We ran r2SCAN on La5TaNbO12 (space group C2) and found that its Nb–neighbour distance averaged over the 6 closest atoms is 2.052 Å and its Ta–neighbour distance averaged over the 6 closest atoms is 2.024 Å.

We ran PBEsol on the titanium niobium selenide TiNbSe₄ (space group C2/m) and found that its Nb–neighbour distance averaged over the 6 closest atoms is 2.558 Å.

We ran r2SCAN on intermetallic TiNb₃Co₄Cu₂ (space group Amm2) and found that its Nb–neighbour distance averaged over the 6 closest atoms is 2.507 Å.

We ran r2SCAN on the hafnium tantalum niobium carbide Hf₄TaNb₂C₇ (space group Cm) and found that its Nb–neighbour distance averaged over the 6 closest atoms is 2.263 Å and its Ta–neighbour distance averaged over the 6 closest atoms is 2.250 Å.

When the niobium vanadium sulfide Nb₂VS₆ (space group Cm) is calculated with r2SCAN+D3(BJ), the Nb–neighbour distance averaged over the 6 closest atoms is 2.460 Å and the V–neighbour distance averaged over the 6 closest atoms is 2.410 Å.

We ran r2SCAN on Ta₃NbSe₃S₃ (space group Pm) and found that its Nb–neighbour distance averaged over the 6 closest atoms is 2.618 Å and its Ta–neighbour distance averaged over the 6 closest atoms is 2.592 Å.

When the scandium tantalum niobium oxide Sc₂TaNbO₈ (space group Immm) is calculated with PBEsol, the Nb–neighbour distance averaged over the 6 closest atoms is 1.994 Å.

When the hafnium niobium tungsten carbide HfNb₂WC₄ (space group Cm) is calculated with r2SCAN, the Nb–neighbour distance averaged over the 6 closest atoms is 2.244 Å.

When intermetallic Ta₄MnNb₅Ni₂ (space group C2/m) is calculated with r2SCAN, the Nb–neighbour distance averaged over the 6 closest atoms is 2.594 Å and the Mn–neighbour distance averaged over the 6 closest atoms is 2.562 Å.

When the niobium vanadium sulfide NbV₂S₆ (space group Cm) is calculated with r2SCAN+D3(BJ), the Nb–neighbour distance averaged over the 6 closest atoms is 2.446 Å and the V–neighbour distance averaged over the 6 closest atoms is 2.376 Å.

We ran r2SCAN on the niobium tungsten carbide Nb₃WC₄ (space group Fmm2) and found that its Nb–neighbour distance averaged over the 6 closest atoms is 2.266 Å.

We ran r2SCAN on the zirconium niobium titanium germanide ZrNb₃Ti₂Ge₄ (space group Amm2) and found that its Nb–neighbour distance averaged over the 6 closest atoms is 2.704 Å.

We ran r2SCAN on the niobium vanadium nitride Nb₂V₂N₅ (space group Cm) and found that its Nb–neighbour distance averaged over the 6 closest atoms is 2.108 Å and its V–neighbour distance averaged over the 6 closest atoms is 2.091 Å.

When Hf₂TaNbCr₂N₆ (space group C2) is calculated with PBEsol, the Nb–neighbour distance averaged over the 6 closest atoms is 2.203 Å and the Ta–neighbour distance averaged over the 6 closest atoms is 2.169 Å.